Calculated properties

formula; symmetry; functional; atomic volume [Å³/atom]
tetragonal Al5 Ni2 Zr1; I4/mmm; PET-OMat-S (machine-learned potential); 14.7